| formula | space group | case | functional | remark | result |
|---|---|---|---|---|---|
| TaAgO<sub>3</sub> | No. 167 | - | DFT (PBEsol) | - | incompressibility 199 GPa |
| Y<sub>2</sub>GeS | No. 166 | - | PET-OMat-S (machine-learned potential) | - | formation energy -1.49 eV atom⁻¹ |
| MoNbS<sub>4</sub> | No. 38 | - | optB88-vdW | - | DOS within ~0.2 eV of E<sub>F</sub> 0.544 states/eV per atom |
| RbBrF<sub>2</sub> | No. 194 | -2% equibiaxial strain in (0001) | HISS | without LO-TO splitting | highest Γ-point phonon frequency 522 cm-1 |
| Hf<sub>4</sub>C<sub>2</sub>AsSe | No. 187 | - | AM05 | doubtful: it includes the strain energy of another functional's geometry | formation energy -1.15 eV atom⁻¹ |
| ordered Hf<sub>0.25</sub>Zr<sub>0.25</sub>Ti<sub>0.5</sub>S<sub>2</sub> | No. 156 | -2% uniaxial deformation along [11-20] | MACE-MPA-0+D3(BJ) (machine-learned potential) | - | E(ε) − E(0) 3.728 meV atom⁻¹; σ<sub>uniaxial</sub> (tensile > 0) -2.959 GPa |
| SbF3 | Ama2 | at 1 GPa | evGW0@r2SCAN | - | calculated minimum direct band gap 7.824 eV |
| V<sub>2</sub>MgO<sub>5</sub> | No. 63 | - | DFT (r2SCAN) | - | average volume per atom 12.6 Å^3/atom |
| Al<sub>2</sub>MnTe<sub>4</sub> | No. 121 | shear strain of +1.12% between the [001] and [110] directions | hybrid DFT (HSE06) | - | ω<sub>max</sub>(Γ) of the simulation cell 372.4 cm-1; maximum spin magnetic moment on a single atom 4.611 Bohr magnetons; E(ε) − E(0) 0.219 meV atom⁻¹; τ<sub>shear</sub> 0.196 GPa |
| CuPb<sub>2</sub>O<sub>4</sub> | No. 139 | - | optB86b-vdW | - | formation energy -0.97 eV atom⁻¹ |
| Au<sub>2</sub>Sb | No. 225 | - | SevenNet-l3i5 (machine-learned potential) | - | formation energy 0.09 eV atom⁻¹ |
| AlGa<sub>2</sub>PAs<sub>2</sub> | No. 156 | biaxially strained by +1.5% in the (0001) plane, cell otherwise fixed | DFT (r2SCAN) | - | nearest-neighbor distance averaged over all atoms 2.431 angstrom; shortest Ga–neighbor distance in the first coordination shell 2.385 angstrom; maximum first-shell bond length around gallium 2.465 angstrom |
| ordered NaIn<sub>0.5</sub>Ga<sub>0.5</sub>Se<sub>2</sub> | No. 82 | - | WC | - | calculated bandgap energy 1.52 eV |
| ScLaPt2Al2 | P-3m1 | - | HISS | - | average volume per atom 20.1 Å^3/atom |
| Cu<sub>2</sub>ScInO<sub>2</sub>Te<sub>2</sub> | No. 99 | 5 GPa | LAK | - | DOS within ~0.2 eV of E<sub>F</sub> 0.212 states/eV per atom |
| TaIr3Al2 | P4/mmm | - | DFT-LDA | - | average volume per atom 13.9 Å^3/atom |
| Al5N2PSbAs | Cm | - | DFT (PBEsol) | doubtful: the cells may differ in a second way, such as a distortion that only some of them made, so their differences needn't come from the stated change | lowest optical phonon frequency at Γ (imaginary shown as negative) 70.67 cm-1 |
| Al3P2As | P3m1 | at 3 GPa | DFT-LDA | - | average volume per atom 20.2 Å^3/atom |
| Ni<sub>8</sub>Re | No. 139 | - | hybrid DFT (HSE06) | - | DOS within ~0.2 eV of E<sub>F</sub> 0.551 states/eV per atom |
| RuNi<sub>3</sub>Nb<sub>8</sub> | No. 12 | biaxially strained by -3% in the (001) plane, cell otherwise fixed | hybrid DFT (HSE06) | - | DOS within ~0.4 eV of E<sub>F</sub> 0.700 states/eV per atom; E(ε) − E(0) 40.86 meV atom⁻¹; mean biaxial stress (tension positive) -14.90 GPa |
| ordered MgHf<sub>0.5</sub>Zr<sub>0.5</sub>Rh<sub>2</sub> | No. 123 | - | PET-MAD-S 1.6 (machine-learned potential) | - | formation energy -0.88 eV atom⁻¹ |
| AlAgSe<sub>2</sub> | No. 156 | +1.5% strain along [1-100], no Poisson relaxation | DFT (r2SCAN) | without LO-TO splitting | highest Γ-point phonon frequency 356 cm-1 |
| Ag<sub>2</sub>GeS<sub>2</sub>Te | No. 44 | lattice parameters set to Ag<sub>2</sub>SnS<sub>2</sub>Te values | DFT (r2SCAN) | - | nearest-neighbor distance averaged over all atoms 2.436 angstrom; average nearest-neighbor distance at the 2-coordinate Ge site 2.224 angstrom |
| GeCu | P63/mmc | - | PET-OMat-S (machine-learned potential) | - | formation energy 0.07 eV atom⁻¹ |